First-principles data

Within r2SCAN ΔSCF on r2SCAN+rVV10 geometries, a surface Rh atom (bonded to 9 Rh, and to Cl and Si of the adsorbate; 0.1 Å above the adsorbate-free surface's top heavy atom) beside reacted SiHCl3 (split into Cl2Si (on Rh), H (on Rh) and Cl (on Rh)) on uncovered (111) face of rhodium (at a coverage of 1.01/nm²) (remark: its lab check passed, but had no case like this; other products may be lower) is found to have a Rh 3d5/2 core-level binding energy relative to EF (calibrated against one experimental peak) of 306.96 eV, a Rh 3d5/2 BE shift from the substrate signal of -0.26 eV, an initial-state component of the Rh 3d5/2 binding energy shift with respect to the substrate line of -0.34 eV and a final-state contribution to the Rh 3d5/2 core-level shift relative to the substrate peak of 0.08 eV.